Calculated properties

compound  space group  case  theory  remark  result
SiOCH, modeled as methylated amorphous SiO2 with 2.8 Si-CH3 and 1.4 OH per nm²  -  reaction [C4H10O3P]* + Ru(tmm)(CO)3 → [C4H10O3P]Ru(tmm)(CO)2* + CO (Ru(tmm)(CO)3 = tricarbonyl(trimethylenemethane)ruthenium) at a full inhibitor layer of butylphosphonic acid (bound by BuPO3H2 + OH* → PC4H10O3* + H2O; 0.7 per nm²), 1.45 nm² cell, gas at 10 Pa  transition-state theory on ωB97M-V//r2SCAN+rVV10  not checked against measurements; an unconfirmed saddle; one patch of a glass that a learned potential made; the slab may have a lower form; with estimated vibrations  base-10 logarithm of the unimolecular rate constant from the adsorbed state in s⁻¹ at 250 °C -5.1
an isolated pair of neutral Se and Y atoms  -  lowest electronic state found, spin-unrestricted  scalar-relativistic r2SCAN  -  ⟨S²⟩ at 1.3 Å 3.76; ⟨S²⟩ at 1.4 Å 3.75; ⟨S²⟩ at 1.5 Å 3.76; ⟨S²⟩ at 1.6 Å 0.75; ⟨S²⟩ at 1.8 Å 0.75; ⟨S²⟩ at 2 Å 0.75
the aqueous half-reaction [RuO2F2(H2O)2] + 2 H⁺ + 2 e⁻ ⇌ [RuF2(OH)2(H2O)2]  -  -  ωB97M-V/SMD//B3LYP-D4 with 12 explicit outer waters  the method's mean absolute error on like measurements is 0.19 V  standard-state reduction potential referenced to SHE 1.57 V
isolated Mo adatom on a pseudomorphic Cu monolayer on Rh(111)  -  -  RPBE  the same calculation in r2SCAN+rVV10 missed its lab check on metal adatoms; the adatom is metastable, as it's lower once it enters or rearranges the surface; it's partly embedded in the top layer; the added element's arrangement is assumed  energy change on adsorbing an isolated atom on the surface (negative if bound) -2.754 eV
non-crystalline InGaZnO4  -  Ga atom (bonded to 4 O; 3.27 Å from the defect) at interstitial H (charge -1; as a hydroxyl; nearest metals Zn at 2.4 Å, In at 2.6 Å, In at 2.6 Å, Zn at 2.8 Å and In at 3.2 Å)  DFT-r2SCAN  such values missed their lab check; a learned potential made the glass; it may ionize in a larger cell; metals trap two of the electrons, and in HSE06 such forms are almost never as stable as charge +1; includes a lasting rearrangement of the glass  C_Q(⁷¹Ga) 15.1 MHz; asymmetry parameter of the nuclear quadrupole interaction 0.88
gaseous HOBr⁺  -  doublet, cation of: hypobromous acid  ωB97X-D3(BJ)  -  ZPE correction 0.350 eV
aqueous conversion of [Ni(NO3)(H2O)5]⁺ (octahedral, triplet, ligand bound by 1 O) to [Ni(NO3)(H2O)4]⁺ (octahedral, triplet, ligand bound by 2 O)  -  balanced by liquid water; ligand, in any protonation state: nitrate  PBE0-D3(BJ)/SMD//B3LYP-D4 with no outer waters  not checked against measurements  standard Gibbs energy change at 25 °C 9.5 kJ/mol
a single Cu adatom on one layer of pseudomorphic Zn on Cu(100)  -  -  transition-state theory on RPBE with r2SCAN+rVV10's prefactor  not checked against measurements; the added element's arrangement is assumed; the prefactor is assumed, and may be tenfold off  kex per path, adatom ↔ surface atom (T = 25 °C) 350000 s⁻¹; kex per path, adatom ↔ surface atom (T = 100 °C) 8.9e+06 s⁻¹; kex per path, adatom ↔ surface atom (T = 250 °C) 3.5e+08 s⁻¹; kex per path, adatom ↔ surface atom (T = 400 °C) 2.7e+09 s⁻¹
amorphous InGaO_x (In/Ga = 1/1)  -  Ga atom (bonded to 4 O; to 5 O without the defect; 2.48 Å from the defect) at interstitial H (charge -1; as a hydroxyl; nearest metals Ga at 2.4 Å, Ga at 2.5 Å, In at 2.7 Å, In at 2.7 Å and Ga at 2.7 Å)  DFT-r2SCAN  such values missed their lab check; a learned potential made the glass; metals trap two of the electrons, and in HSE06 such forms are almost never as stable as charge +1; includes a lasting rearrangement of the glass  C_Q(⁷¹Ga) 18.3 MHz; asymmetry parameter of the nuclear quadrupole interaction 0.73
gaseous Ti(NH2)4⁻  -  doublet, anion of: tetraamidotitanium  ωB97X-D3(BJ)  -  ZPE correction 2.616 eV
Cl_O defect in a-In-Ga-O (In/Ga = 1/2)  -  -  DD-PBE0  a learned potential made the glass; not checked against measurements  std. dev. of ΔEr among sites (O vacancy filling, reactant ½Cl2, charge state 0 to +1, Fermi level at the CB minimum) 0.91 eV; std. dev. of ΔEr among sites (O vacancy filling, reactant ½Cl2, charge state +2 to +1, Fermi level at the CB minimum) 0.80 eV
surface reaction SiCl2F_ads → SiCl2_ads + F_ads on CoSi(100), Co/Si termination  -  -  rev-vdW-DF2  -  stretched F-Si bond length in the TS geometry (bond breaking) 2.45 Å; TS imaginary mode frequency with a frozen slab (absolute value) 49 cm⁻¹; Bader charge on the adsorbate in the transition state (net) -0.57 e; E_ZPE(TS) − E_ZPE(IS) -0.02 eV
Zr-substituted rutile TiO2 (2 Zr_Ti per 8-f.u. cell)  -  one quasi-random cell, stress-free, space group P1, the ideal rutile cell's axes a ≤ b  DFT-PBEsol  not checked against measurements; undoped rutile TiO2 comes out much too soft; includes local shifts around the defects  average polar displacement of Ti along a 0.032 Å; average polar displacement of Ti along b 0.081 Å; mean Ti polar displacement along the c axis 0.011 Å
amorphous HfO2 with 6.7 OH/nm²  -  reaction O-H* + HfCl4 → O-HfCl3* + HCl at a full inhibitor layer of iodoethane (bound by EtI → C2H5* + I*; 1.7 per nm²), less one molecule per cell,, 1.19 nm² cell, gas at 10 Pa  transition-state theory on optB88-vdW//r2SCAN+rVV10  not checked against measurements; one patch of a glass that a learned potential made; with estimated vibrations  lg(r_net / s⁻¹) per site, competing pathways excluded, T = 150 °C -3.9; lg(r_net / s⁻¹) per site, competing pathways excluded, T = 250 °C -0.7; lg(r_net / s⁻¹) per site, competing pathways excluded, T = 350 °C 1.5
amorphous InGaO_x (In/Ga = 1/5)  -  O atom (bonded to 4 Ga; to 3 Ga without the defect; 2.48 Å from the defect) at an O vacancy (charge 0; the missing O was bonded to 3 Ga; nearest metals Ga at 1.4 Å, Ga at 1.5 Å, Ga at 2.3 Å, Ga at 2.7 Å and Ga at 3.4 Å)  HSE06 on r2SCAN geometries  such values missed their lab check; a learned potential made the glass; includes a lasting rearrangement of the glass  electric quadrupole coupling constant C_Q of the O-17 nucleus -3.91 MHz
Ce-doped tetragonal HfO2 (P42/nmc) with 6.25% of the cation sites substituted  -  clamped to the polar phase's (001) plane at -3% biaxial strain, in its own lowest orientation, one quasi-random Hf30Ce2O64 cell  r2SCAN+rVV10  not checked against measurements  average high-frequency dielectric constant ε∞ 4.91
the reaction MoF* + H* → Mo* + HF* on Mo(111)  -  -  RPBE//rev-vdW-DF2  the saddle is only one stage's, and another may be higher; DFT didn't follow the whole path  barrier height from the separately adsorbed reactants 1.87 eV
zinc-blende SiGe  -  point defect Ni_i, an ordered alloy, charge 0, atom: Si with 1 Ni at 2.30 Å and 4 Ge at 2.39 to 2.46 Å, 2.3 Å from the defect  HSE06 ΔSCF on r2SCAN geometries  such values missed their lab check; one k-point can split like atoms by about 0.3 eV; the frozen core may make Si's shifts 10 to 20% too large  binding-energy shift of the Si 2p photoemission peak from its position in the defect-free material -0.05 eV
Rh-Al compound RhAl  #221  freestanding 0.63 nm thick membrane with (110) surface orientation, made, 3 atomic layers, with 8 H atoms/nm² adsorbed in an ordered layer on the top face, 300 K, current along [001]  DFT-r2SCAN  not checked against measurements  width-normalized ballistic conductance 6.16 G₀/nm; area-specific ballistic conductance G_bal/A 0.755 ×10¹⁵ S/m²; ratio of ballistic conductance per cross-sectional area to that of the bulk 1.61; conductivity relative to bulk at the same constant relaxation time 1.30; ballistic conductance relative to the clean film along the same crystal direction 0.910
dissociative electron attachment to gas-phase AlH3(OH2) producing AlH3⁻ and H2O  -  -  B2GP-PLYP-D3(BJ)//ωB97X-D3(BJ)  not checked against measurements  Eth (thermochemical, 0 K) 0.46 eV
cyclo[CH(CH3)CH2CH2CH2CH2]* on Hf/N-terminated HfN(100)  -  -  detailed balance with unit sticking on r2SCAN+rVV10//rev-vdW-DF2  the same calculation in rev-vdW-DF2 missed its lab check on binding energies; the program warned about an electronic state  log10 of the rate constant for desorption in s⁻¹ at 200 °C 9.2; log10 of the rate constant for desorption in s⁻¹ at 300 °C 10.4; log10 of the rate constant for desorption in s⁻¹ at 400 °C 11.2
amorphous In-Zn oxide (In:Zn = 1:3)  -  O atom (neighbours Zn at 1.93 Å (which has 4 O), Zn at 2.08 Å (4 O), In at 2.13 Å (4 O), In at 2.48 Å (6 O); 1.81 Å from the defect) at an O vacancy (charge +2; the missing O was bonded to 4 In; nearest metals In at 2.2 Å, In at 2.5 Å, In at 2.6 Å, In at 2.6 Å and Zn at 2.9 Å), 1 eV broadening, energy scale calibrated to ZnO's measured peak  r2SCAN with a full core hole  not checked against measurements; a learned potential made the glass  absolute height of the 1st of 2 peaks in the oxygen K-edge absorption spectrum 1.10 Mb; O K-edge XAS peak cross-section (peak 2 of 2) 0.38 Mb
Co(OH)⁺ formation from gas-phase CoO(OH) (e⁻ + CoO(OH) → Co(OH)⁺ + O + 2e⁻)  -  -  CCSD(T)//ωB97X-D3(BJ)  not checked against measurements; a large triples correction  Eth (thermochemical, 0 K) 12.64 eV
hydroxyl-covered (0001) face of alpha-Al2O3 bearing 15.3 bridged OH groups per square nanometre  -  surface O atom (bonded to 2 Al, and to Mo of the adsorbate; level with the adsorbate-free surface's top heavy atom; one of 3 alike) beside the adsorbed product of the step O-H* + (O)2MoF4* → (O)3MoF3* + HF (earlier: MoF6 binds at O-H and loses F as HF, then the grafted group loses F as HF to another O-H), coverage 0.73 per nm²  HSE06 ΔSCF on r2SCAN+rVV10 geometries  its lab check passed, but had no case like this; the product may have lower forms  O 1s core-electron binding energy (CEBE) from the adsorbate-free substrate's vacuum level on a scale anchored to one measured line 534.98 eV; O 1s binding energy shift relative to the substrate peak 0.83 eV